r2SCAN predicts that Pd$_{2}$CaSi$_{2}$ (space group I4/mmm) (species: O2) has a negative of the reaction energy for O$_{2}$ uptake of 9.63 eV per molecule and a first-step O$_{2}$ uptake by mass of 6.9 %.